Computed values

| Crystal | System | Method | Remark | ΔE_ads of the pre-reaction complex (negative when bound) [eV] | Energy of the separated products relative to the separated reactants [eV] | Reaction energy from separated reactants to separated products at the most favorable site found [eV] |
|---|---|---|---|---|---|---|
| SiO2(101) (α-cristobalite, 4.9 single silanols/nm²) | reaction O-SiH2(NHtBu)* + HCOOH → O-SiH2(O2CH)* + tBuNH2 (co-reactant's ligand exchange; following O-H* + SiH2(NHtBu)2 → O-SiH2(NHtBu)* + tBuNH2; the grafted Si is bonded to one O of the surface), 1.63 nm² cell | HSE06-D3(BJ)//r²SCAN+rVV10 | not checked against measurements | -0.74 | 0.03 | -0.14 |